DFT results

1. ordered CuIn0.5Ga0.5Te2 (I-4, tetragonal), (110) facet: r2SCAN+rVV10 semilocal electron affinity 4.15 eV, semilocal ionisation energy 4.79 eV
2. Sc5Ge2Te2 (Cmce, orthorhombic), (100) facet: RPBE adsorption energy of O by RPBE -2.55 eV
3. Ru3Si (P4/mmm, tetragonal), (102) facet: r2SCAN meta-GGA (remark: on (102), next to Ru) barrier to splitting gaseous H2O in r2SCAN 0.28 eV, barrier to splitting adsorbed H2O in r2SCAN 0.77 eV, transition-state energy for splitting H2O in r2SCAN 0.28 eV, energy of H2O's fragments side by side in r2SCAN -0.90 eV
4. BaIrSi (P213, cubic), (110) facet: RPBE adsorption energy of N by RPBE -0.13 eV
5. Fe6Ga5 (C2/m): r2SCAN meta-GGA volume 13.2 Å³/atom
6. Ca7AgV8O16 (C2): HSE06 hybrid DFT density 4.74 g/cm³, energy above competing phases 100 meV/atom
7. LaThN2 (R-3m): r2SCAN meta-GGA formation energy -1.70 eV/atom
8. Cd15RhO8Te8 (C2): r2SCAN meta-GGA magnetic moment 0.00 μB/atom
9. Ga15BN16 (Im-3m, cubic): r2SCANh magnetic moment 0.00 μB/atom
10. Mn16MoSi15O48 (P1, triclinic): r2SCAN+U magnetic moment 0.10 μB/atom
11. La16OsO16Se3S8 (Cm, monoclinic): r2SCAN meta-GGA (remark: the magnetic order is undecided) magnetic moment 0.05 μB/atom
12. K2SrTh2Mo6O24 (P-1): HSE06 hybrid DFT calculated least direct gap 4.17 eV, calculated band gap with spin-orbit coupling 4.15 eV, density 5.28 g/cm³, energy above competing phases 52 meV/atom
13. ScPd4Cd3 (I4/mmm, tetragonal): r2SCAN meta-GGA formation energy -0.61 eV/atom
14. RbAu3Se2 (P-3m1, trigonal): r2SCAN+rVV10 calculated band gap 1.53 eV
15. Sc3MgAg4 (R-3m, rhombohedral), (10-10) facet: r2SCAN meta-GGA work function 3.46 eV
16. Sr3Pd4Sb4 (Immm, orthorhombic): r2SCAN+rVV10 elongation of the equilibrium shape 1.14, flatness of the equilibrium shape 1.02, share of the equilibrium shape on its main form of face 24 %, mean surface energy of the equilibrium shape 0.904 J/m², formation energy of a 5 nm particle -0.744 eV per atom, sphericity of the equilibrium shape 0.95
17. Fe5Ni3 (P4/mmm, tetragonal), (001) facet: r2SCAN meta-GGA surface energy 2.50 J/m2
18. ordered Hf0.5Zr0.5O2 (P-1, triclinic): r2SCAN meta-GGA shear modulus 98 GPa, Young's modulus 251 GPa
19. ordered Ga0.75Al0.25P (I-42m, tetragonal): HSE06 hybrid DFT calculated band gap 2.29 eV
20. Sc2GeO5 (C2/c, monoclinic): r2SCAN+rVV10 density 4.00 g/cm³, energy above competing phases 15 meV/atom, cohesive energy 6.51 eV/atom
21. ScPd5Sb (P4/mmm, tetragonal), (001) facet: r2SCAN meta-GGA work function 4.93 eV
22. Hf6Zn6N (Fd-3m, cubic): r2SCAN+rVV10 (remark: the magnetic order is undecided) largest atomic moment 0.06 μB, magnetisation 0.06 T, size of the spin polarisation at Fermi level 18 %, lead of parallel spins over the best other order 1 meV per magnetic atom
23. ZnIn2SnO6 (Ibca, orthorhombic): HSE06 hybrid DFT calculated band gap 2.64 eV
24. antiperovskite Nd3InN (Pm-3m, cubic), (100) facet: r2SCAN meta-GGA (remark: on the Nd2N side of (100), with the saddle 0.14 eV below the gas) barrier to splitting gaseous NH3 in r2SCAN 0.00 eV